Computed values

* Cd$_{5}$Mg$_{2}$S$_{7}$ in R3m, No. 160: SCAN+rVV10 calculated lowest direct bandgap 1.827 eV
* CuZn$_{2}$As in Fm$\bar{3}$m, No. 225: r²SCAN-L D(E) averaged from about 0.2 eV below to about 0.2 eV above E$_{F}$ 0.223 states/eV per atom, average electron speed at the Fermi level 8.249 10⁵ m/s
* Li2BaGeSe2S2 in Fmm2: AM05 ΔH$_{f}$ -1.2 eV/atom
* InCrHf$_{2}$ in P4/mmm, No. 123, uniaxial [100] strain of +1.6%: DFT-HSE06 (remark: without LO-TO splitting) highest optical phonon frequency at Γ 237 1/cm